| Crystal | Symmetry | System | Theory | ¹⁴N Fermi contact hyperfine constant [MHz] | b(¹⁴N) in A∥ = a + 2b [MHz] | ¹⁴N NQCC [MHz] | Voronoi spin population of the atom [electrons] |
|---|---|---|---|---|---|---|---|
| beta-Si3N4 | P63/m | vacancy of N next to interstitial H, charge -3, spin 1/2, on the N site with 3 Si at a mean 1.74 Å, about Cs symmetry, nucleus: N with 3 Si at 1.68 to 1.96 Å, 1.96 Å from the atom with the most spin, mean of 2 alike | PBEsol on HSE06 geometries | 10.8 | 0.93 | -1.84 | 0.023 |
| wurtzite gallium(III) nitride | P6_3mc, no. 186 | N-site vacancy next to a Ga-site vacancy (VN–VGa), charge +1, spin 1/2, about C1 symmetry, nucleus: N with 3 Ga at 1.92 to 1.93 Å, with the most spin | DD-PBE0 on HSE06 geometries | 34.2 | 37.1 | 3.93 | 0.811 |